DFT results

TaPtGe [Pnma] was studied in r²SCAN, where its volume per atom equals 16.0 A^3/atom.